Simulation summary

isolated neutral Ba–Hf atom pair, lowest-energy electronic solution found, vs. two non-interacting atoms by scalar-relativistic CCSD(T) (remark: not checked against measurements; lacks spin-orbit coupling, which matters here) => E_int at R = 1.8 Å 13.53 eV, E_int at R = 2 Å 5.840 eV, E_int at R = 2.2 Å 2.230 eV, E_int at R = 2.4 Å 0.716 eV, E_int at R = 2.6 Å 0.216 eV
NiAs-type RhBi, r²SCAN geometry by r2SCAN (remark: the lattice has imaginary phonons at 295 K in one or more functionals) => ⟨vF⟩ 7.90 ×10⁵ m/s
bare TiSi2 (C54) (001), tricarbonyl(trimethylenemethane)ruthenium adsorbed on a full inhibitor layer of trimethoxy(propyl)silane (bound by Si(nPr)(OMe)3 → SiC5H13O2* + CH3O*; 1.3 per nm²), 1.57 nm² periodic slab, gas held at 10 Pa by transition-state theory on r2SCAN+rVV10 (remark: not checked against measurements; the slab has a lower form; with estimated vibrations) => log₁₀ of the equilibrium fractional surface coverage of the undissociated molecule at 250 °C, reactions excluded -8.4
the transition state of the gas-phase reaction MoO2Br2 + Si(OCH3)(OSiH3)3 → MoO2(OSi(OSiH3)3)Br + CH3Br, singlet path; second reactant: a molecular model of a methoxy group; surface modeled: silica by ωB97X-D3(BJ) => length of the breaking Mo–Br bond 2.61 angstrom, Mo-Br Mayer bond order (breaking bond) 0.71, length of the breaking C–O bond 2.14 angstrom, C-O Mayer bond order (breaking bond) 0.24, forming Mo–O bond length 2.01 angstrom, Mayer bond order (MBO) of the Mo–O bond being formed 0.52
gas-phase reaction TaF4(OEt) → TaF4(OH) + C2H4 by r2SCAN-D4//PBE0-D3(BJ) (remark: not checked against measurements) => one-step enthalpy of the transition state relative to the reactants at 298 K 207.4 kJ/mol
TaSi2(10-11) in #181, outer planes as cut: TaSi/Si/Si/Si at depths of 0.0/0.5/1.1/1.2 Å by rev-vdW-DF2 (remark: not checked against measurements) => work function φ 4.30 eV; vs experimental value: TaSi2 (P6222): work function 4.71 eV (298 K)
amorphous In-Ga-Zn-O (In:Ga:Zn = 2:1:3), O atom (bonded to 1 In, 1 Ga and 2 Zn; to 2 In and 2 Zn without the defect; 2.76 Å from the defect) at an O vacancy holding one H (charge -1; as H on metal; the missing O was bonded to 1 In and 2 Zn; nearest metals Zn at 1.9 Å, Zn at 2.2 Å, In at 2.4 Å, In at 2.8 Å and Zn at 3.1 Å) by r2SCAN (remark: not checked against measurements; a learned potential made the glass; it may ionize in a larger cell; metals trap two of the electrons, and in HSE06 such forms are almost never as stable as charge +1; without the cell's charged background, about 0.2 eV higher per unit of positive charge; with the core hole its sign may differ) => initial-state O 1s binding energy relative to the average for oxygen in the defect-free film -0.54 eV, O 1s binding energy shift without final-state effects, relative to the same atom in the absence of the defect 0.14 eV
gas-phase dissociation Ru(Me-amd)2 → Ru(Me-amd) + Me-amd, Me-amd: N,N'-dimethylacetamidinato by B2GP-PLYP-D3(BJ)//ωB97X-D3(BJ) (remark: not checked against measurements; a ground state's spin is unsure) => energy required to break the bond at T = 0 K 4.71 eV
Al in #225, oxygen atoms inserted at random interstitial positions, defect-to-lattice-site ratio 2.9:100, frozen ions, orientationally averaged by PBEsol + Kubo-Greenwood (remark: not checked against measurements) => residual (zero-temperature) resistivity 8.5 uOhm cm, residual electrical resistivity normalized by defect concentration 2.9 μΩ cm per % of sites
zircon-type ZrSiO4, interstitial Cu atom (Cu_i) by r2SCAN => nearest-neighbour Cu–O distance, charge state +3 1.90 angstrom, nearest-neighbour Cu–O distance, charge state +2 1.86 angstrom, nearest-neighbour Cu–O distance, charge state 0 1.96 angstrom, nearest-neighbour Cu–O distance, charge state -1 2.09 angstrom
first transition state in the aqueous cleavage of the Si-O bond of Si(CH3)(OH)2-OSiH3 (a cluster model of a low-k organosilicate) by NH3, 3 further explicit waters, etchant at 1 mol/L, associative path; at this point: Si-N forms by B3LYP-D4/C-PCM => length of the Si–O bond to the leaving group 1.682 angstrom, magnitude of the imaginary vibrational frequency 65 cm-1, forming Si–N bond distance 2.621 angstrom, ∠(forming bond, bond to LG) 175 deg
InAs in #216, tensile axis ∥ [110], all other σij = 0 by PBEsol => true axial stress σt under 1% tensile strain 0.70 GPa, true axial stress σt under 2.5% tensile strain 1.72 GPa, true axial stress σt under 5% tensile strain 3.26 GPa, true axial stress σt under 7.5% tensile strain 4.61 GPa, true axial stress σt under 10% tensile strain 5.77 GPa, true axial stress σt under 12.5% tensile strain 6.72 GPa
sapphire (Al2O3), F–vacancy pair moving on the O sublattice, path: the lowest for long-range travel, charge +3 by PBEsol (remark: the pair may not be bound; not checked against measurements) => E_mig 1.42 eV
the reaction Ti(CH3CH(CH3)O)4* → Ti(CH3CH(CH3)O)3* + CH3CH(CH3)O* on Al-terminated γ-TiAl(110) by optB88-vdW//rev-vdW-DF2 (remark: the same calculation in rev-vdW-DF2 missed its lab check) => transition-state energy relative to the adsorbed reactant 0.85 eV, transition-state energy relative to the gas-phase reactant -2.71 eV
amorphous oxide of In and Zn in the atomic ratio 2:1, In atom (bonded to 6 O at 2.03 to 2.32 Å), defect-free, melt-quenched sample 1 by HSE06 on r2SCAN geometries (remark: such values missed their lab check, which had only other elements; a learned potential made the glass) => C_Q(¹¹⁵In) -259 MHz
Sr and Ti co-doped wurtzite AlN (25% and 25% of cation sites, respectively), fully relaxed, single Al24Sr12Ti12N48 SQS by r2SCAN+rVV10 => ECN(Al) 3.8, mean Al bond length 1.913 angstrom, ECN(Sr) 4.4, mean Sr bond length 2.472 angstrom, ECN(Ti) 3.6, mean Ti bond length 1.917 angstrom
CH2NH* dissociation to CHNH* + H* at the (111) surface of platinum by harmonic transition-state theory on optB88-vdW//rev-vdW-DF2 (remark: the same calculation in rev-vdW-DF2 missed its lab check on barriers) => log10 of the forward rate constant in s⁻¹ at 200 °C 7.3, log10 of the forward rate constant in s⁻¹ at 300 °C 8.4, log10 of the forward rate constant in s⁻¹ at 400 °C 9.3, log10 of the site-normalized backward rate constant in s⁻¹ at unit coverages, 300 °C 5.0, log10 of the reaction probability per gas-surface collision at 300 °C 0.0
dissociative ionization of gas-phase CrOBr2 by electron impact to give CrBr2⁺ + O + 2e⁻ by B2GP-PLYP-D3(BJ)//ωB97X-D3(BJ) (remark: not checked against measurements; spin-contaminated) => thermochemical threshold Eth(0 K) 14.13 eV
gaseous Rh(acac)(cod), name: (acetylacetonato)(1,5-cyclooctadiene)rhodium by ωB97X-D3(BJ) => centre-to-ligand Rh–O distance 2.050 angstrom, shortest Rh–C bond length (central atom to ligand) 2.090 angstrom, max. central atom-ligand distance d(Rh-C) 2.106 angstrom, O–Rh–O angle 91 deg, O-Rh-cod angle 135 degrees
extra Bi atom on the surface of free-standing pentagonal monolayer PdSe2 by HSE06 (remark: a hybrid suits the metal reservoir poorly; not checked against measurements) => uncharged defect formation energy with solid bismuth as the reservoir 1.10 eV
amorphous In-Ga-Zn-O (In:Ga:Zn = 5:1:6), O atom (bonded to 1 Ga and 2 Zn; to 3 Zn without the defect; 3.25 Å from the defect) at interstitial H (charge -1; as a hydroxyl; nearest metals Zn at 2.3 Å, Zn at 2.4 Å, Zn at 2.8 Å, Zn at 2.8 Å and In at 2.8 Å) by r2SCAN (remark: not checked against measurements; a learned potential made the glass; it may ionize in a larger cell; metals trap two of the electrons, and in HSE06 such forms are almost never as stable as charge +1; includes a lasting rearrangement of the glass; without the cell's charged background, about 0.2 eV higher per unit of positive charge; with the core hole its sign may differ) => initial-state O 1s binding energy relative to the average for oxygen in the defect-free film -0.02 eV, O 1s binding energy shift without final-state effects, relative to the same atom in the absence of the defect 0.69 eV
the reaction CH3NC(CH3)NCH2O* + O* → CH3NC(CH3)NCHO* + OH* on Cu(111) by r2SCAN+rVV10//rev-vdW-DF2 (remark: not checked against measurements) => reaction energy for separately adsorbed reactants and products -0.85 eV
antipolar orthorhombic Pbca ZrO2 with a tellurium cation fraction of 12.5%, fully relaxed, single Zr28Te4O64 SQS by LDA (remark: not checked against measurements) => total energy difference with respect to the polar Pca2_1 polymorph 5.0 meV per formula unit
adlayer of MeCp on Al/Sc-terminated Al3Sc(111), A = 1.16 nm² by rev-vdW-DF2 (remark: not checked against measurements; a forced packing, past saturation) => average formation energy per adsorbate with respect to CH4 and H2 gases, 4.3 adsorbates/nm² 6.02 eV